First-principles data

r2SCAN molecular dynamics run on trisilicon tetranitride, struck Si lattice atom, structure: β-Si3N4, coordination: 4 N, cell: 182 atoms, temperature: 0 K, knock-on direction: [-0.11 -0.13 0.24 1], angle from direction to a bonded neighbor: 23°, impact parameter: 0.7 Å to N 1.6 Å ahead, recoil energy: 56.3 eV, one trajectory finished: PKA displacement magnitude Δr(t = 36.29 fs) = 2.56 Å, PKA displacement magnitude Δr(t = 54.89 fs) = 2.04 Å, PKA displacement magnitude Δr(t = 83.69 fs) = 0.97 Å, PKA displacement magnitude Δr(t = 123.56 fs) = 0.53 Å, PKA displacement magnitude Δr(t = 184.13 fs) = 0.03 Å, PKA displacement magnitude Δr(t = 275.3 fs) = 0.17 Å